{"compound": "FeRh5In4", "space_group": "P4/mmm", "method": "DFT (r2SCAN)", "mean Bader charge (Fe) [e]": 0.73, "mean Bader charge (Rh) [e]": -0.68, "mean Bader charge (In) [e]": 0.67}